O2 Pb1 Sn1, freestanding sheet, +1.5% uniaxial strain along a shortest lattice vector, other dimensions held by MACE-MPA-0 (machine-learned potential) → E_strain 0.837 meV/atom, uniaxial stress (tension positive) 0.446 N/m